formula	symmetry	case	method	integrated spin density summed over all O sites [electrons]	integrated spin density summed over all Os sites [electrons]	integrated spin density summed over all Zr sites [electrons]
monoclinic O<sub>2</sub>Zr	P2<sub>1</sub>/c, no. 14	osmium atom occupying a zirconium lattice site, charge +3, spin 1/2, about C1 symmetry	HSE06	0.33	0.66	0.01